First-principles data

According to DFT-r2SCAN, an O atom (bonded to 1 Ga and 3 Zn; 3.90 Å from the defect) at an O vacancy (charge +2; the missing O was bonded to 1 In and 2 Ga; nearest metals In at 1.8 Å, Ga at 2.1 Å, Ga at 2.9 Å, Zn at 3.2 Å and Ga at 3.3 Å) in amorphous In-Ga-Zn oxide (In:Ga:Zn = 1:2:1) (remark: not checked against measurements; a learned potential made the glass; without the cell's charged background, about 0.2 eV higher per unit of positive charge; with the core hole its sign may differ) has an initial-state chemical shift of the O 1s binding energy from its mean in the defect-free film of 0.24 eV and an initial-state oxygen 1s core-electron binding energy minus that of the same atom without the defect of 0.08 eV.

According to rev-vdW-DF2, the reaction C2H6* → C2H5* + H* on Ru(0001) has a C-H separation at the saddle point for the dissociating bond of 1.58 Å, a rigid-slab imaginary frequency at the first-order saddle point, given as a positive number of 918 cm-1, a net adsorbate charge at the transition state from Bader analysis of -0.14 e and a ZPE difference between transition state and initial state of -0.15 eV.

According to rev-vdW-DF2, tmm adsorbed on Al-terminated RuAl(100) (tmm: trimethylenemethane) has a minimum adsorbate–surface C–Al distance of 2.13 Å and a maximum C-C bond length within the adsorbate of 1.45 Å.

According to DFT-PBEsol, interstitial B in diamond-cubic Ge (Fd-3m) (charge +1) (remark: from a small supercell, whose images affect the defect strongly; the host's gap nearly or wholly closes in this functional; the force constants are rough) has a k_stretch(B–Ge) for the nearest Ge of 5.7 eV/Å², a radial B–Ge force constant k_r (2nd closest neighbouring Ge atom) of 3.6 eV/Å² and a spring constant for stretching between boron and the 3rd to 5th closest germanium atoms of 2.6 eV/Å².

At the LAK on r2SCAN geometries level, a Ga atom (neighbours O at 1.86, 1.95, 2.04 and 2.20 Å; nearest metal In at 2.90 Å; 1.87 Å from the defect) with the most spin in its sphere at an O vacancy holding one H (charge 0; as H on metal; the missing O was bonded to 2 In and 1 Ga; nearest metals In at 1.8 Å, Ga at 1.9 Å, In at 2.4 Å, Ga at 3.2 Å and Ga at 3.3 Å) in amorphous In-Ga oxide (In:Ga = 1:2) (remark: a learned potential made the glass; it may ionize in a larger cell; this form is never the stable one in HSE06) shows a l = 0 component of the spin population in the atom's PAW augmentation sphere of 0.140 electrons, a p-projected spin density integrated over the atomic PAW sphere of 0.091 electrons and a l = 2 spin population in the atom's PAW augmentation sphere of 0.002 electrons.

According to HSE06 on r2SCAN geometries, a Zn atom (bonded to 4 O; 3.93 Å from the defect) at an O vacancy holding one H (charge +1; as H on metal; the missing O was bonded to 4 In; nearest metals In at 2.1 Å, In at 2.2 Å, In at 2.8 Å, Zn at 3.2 Å and In at 3.2 Å) in amorphous In-Zn oxide (In:Zn = 1:1) (remark: such values missed their lab check; a learned potential made the glass; includes a lasting rearrangement of the glass) has a ⁶⁷Zn NMR quadrupolar coupling parameter C_Q of 28.2 MHz.

At the RPBE ΔSCF on r2SCAN+rVV10 geometries level, an N atom (bonded to 2 H and N, and to Mo of the surface; one of 2 alike) of intact adsorbed N2H4 on bare Mo(110) (coverage 0.89 per nm²) shows a N 1s binding energy (referenced to the Fermi level, calibrated to one measured line) of 401.08 eV.

At the DFT-r2SCAN level, amorphous InGaZnO4 with one O atom replaced by F (site: O, original coordination: 3 In (2.05, 2.06, 2.12 Å), Fermi level: CBM, reference states: ½F2 and ½O2) (remark: a learned potential made the glass; not checked against measurements; one site in one model; in a larger cell the conduction band may take its electrons; includes a lasting rearrangement of the glass) shows a defect formation energy, q = -1 of 1.64 eV.

At the DFT-r2SCAN level, a substitutional Sb impurity at the Y site (Sb_{Y}) in cubic Y2O3 (charge state 0, at the Y site with 6 O neighbors at 2.28 Å) shows a mean QTAIM charge q(O) of 3 atoms 2.1 Å from the centre of the defect of -1.42 e, a mean QTAIM charge q(O) of 3 atoms 2.5 Å from the centre of the defect of -1.43 e, a mean QTAIM charge q(Y) of 3 atoms 3.5 Å from the centre of the defect of 2.20 e, a mean QTAIM charge q(Y) of 3 atoms 3.6 Å from the centre of the defect of 2.19 e and a mean QTAIM charge q(Y) of 5 atoms 4.0 Å from the centre of the defect of 2.20 e.

At the r2SCAN+rVV10 with PBEsol's Born charges and ε∞ level, CaTiO3 in the perovskite structure with 2 La and 2 Al substituting for Ca and Ti, respectively, per 8 f.u. (monodomain at 0 K and constant strain, one unstressed quasi-random configuration, SG P1, pseudocubic lattice parameters a ≤ b ≤ c) (remark: this method missed its lab check; the perovskite cell's tilts and polarity may come from its cation order; the cell is polar, so this may be a frozen ferroelectric's response; r2SCAN+rVV10 overestimates undoped CaTiO3's permittivity) shows a smallest principal static dielectric constant ε_s,min of 76.3, a second-largest principal static dielectric constant of 82.6 and a largest principal component of the total (electronic + ionic) static dielectric tensor of 103.

At the transition-state theory on optB88-vdW//r2SCAN+rVV10 level, methoxo(methyl)bis(methylcyclopentadienyl)hafnium adsorbed on a full inhibitor layer of aniline (bound by aniline → C6H6N* + ½ H2; 2.0 per nm²), less one molecule per cell, on bare W(110) (1.48 nm² cell, gas at 10 Pa) (remark: not checked against measurements; with estimated vibrations) shows a log10 θ_mol,eq (fractional, non-reactive) at 250 °C of -1.7.

According to DFT-r2SCAN, an O atom (bonded to 3 In and 1 Zn; to 2 In and 1 Zn without the defect; 3.84 Å from the defect) at interstitial H (charge -1; as H on metal; nearest metals In at 1.8 Å, In at 2.5 Å, In at 2.9 Å, Zn at 3.3 Å and Zn at 3.5 Å) in amorphous In-Ga-Zn oxide (In:Ga:Zn = 4:1:1) (remark: not checked against measurements; a learned potential made the glass; usually not the lowest form at this charge; includes a lasting rearrangement of the glass; without the cell's charged background, about 0.2 eV higher per unit of positive charge; with the core hole its sign may differ) has an initial-state chemical shift of the O 1s binding energy from its mean in the defect-free film of -0.28 eV and an initial-state oxygen 1s core-electron binding energy minus that of the same atom without the defect of 0.17 eV.